DFT results

Q: What does optB88-vdW give for the (010) facet of C54 TiGe₂ (film 8.5 angstroms in thickness) (remark: doubtful: it includes the strain energy of another functional's geometry)?
A: The E_surf is 1.28 J/m2.

Q: What does PET-MAD-S 1.6 (machine-learned potential) give for the (11-20) facet of PbCdSSe (R3m) (film 10.6 angstroms in thickness)?
A: The E_surf is 0.34 J/m2.

Task: estimate the MACE-MPA-0 (machine-learned potential) result for intermetallic Ag₃Ir (Pm-3m).
Answer: mean atomic volume 16.9 Å3/atom

Task: estimate the LDA+U result for half-Heusler DyNiSb.
Answer: near-Fermi-level density of states (DOS, window half-width ≈ 0.2 eV) 2.451 states/eV per atom, mean Fermi velocity ⟨vF⟩ 0.310 10⁵ m/s, DOS spin polarization near EF -97.43 % and maximum atom-resolved spin moment 4.904 μB